F6LiRu (P312) / MS2 (remark: doubtful) / CBM effective mass 6.01 m₀
aluminum orthoniobate (F-43m) / HSE06 / CBM effective mass 0.69 m₀
HfI6O3Th2 (Cm) / BEEF-vdW / CBM effective mass 0.74 m₀
ordered SrSe0.75S0.25 (Pm-3m) / OFR2 / CBM effective mass 0.39 m₀
MgAl2Se4 (Cccm) / r²SCAN / CBM effective mass 0.21 m₀
GaGe2O7Sc (C2) / LDA / CBM effective mass 0.37 m₀
Hf5Se12Sn (F222) / r²SCAN / CBM effective mass 0.52 m₀
AsLuO8PY (I-4m2) / PBEsol / CBM effective mass 0.55 m₀